First-principles data

gaseous BH2(OMe), name: methoxyborane | G0W0@ωB97X-D3(BJ)//ωB97X-D3(BJ) | ionisation energy of occupied level 7, counted from the highest, degenerate levels grouped 18.4 eV
gaseous MoF5(NHtBu), name: (tert-butylamido)pentafluoromolybdenum | G0W0@ωB97X-D3(BJ)//ωB97X-D3(BJ) (remark: not checked against measurements) | ionisation energy of occupied level 7, counted from the highest, degenerate levels grouped 14.0 eV | ionisation energy of occupied level 8, counted from the highest, degenerate levels grouped 14.2 eV | ionisation energy of occupied level 9, counted from the highest, degenerate levels grouped 14.6 eV | ionisation energy of occupied level 10, counted from the highest, degenerate levels grouped 14.6 eV | ionisation energy of occupied level 11, counted from the highest, degenerate levels grouped 14.7 eV | ionisation energy of occupied level 12, counted from the highest, degenerate levels grouped 15.2 eV
gaseous WF, name: tungsten monofluoride | G0W0@ωB97X-D3(BJ)//ωB97X-D3(BJ) (remark: not checked against measurements) | ionisation energy of occupied level 7, counted from the highest, degenerate levels grouped 34.8 eV
gaseous P(vinyl)3, name: trivinylphosphine | G0W0@ωB97X-D3(BJ)//ωB97X-D3(BJ) | ionisation energy of occupied level 7, counted from the highest, degenerate levels grouped 13.9 eV | ionisation energy of occupied level 8, counted from the highest, degenerate levels grouped 14.1 eV | ionisation energy of occupied level 9, counted from the highest, degenerate levels grouped 14.4 eV | ionisation energy of occupied level 10, counted from the highest, degenerate levels grouped 15.4 eV | ionisation energy of occupied level 11, counted from the highest, degenerate levels grouped 16.0 eV | ionisation energy of occupied level 12, counted from the highest, degenerate levels grouped 17.4 eV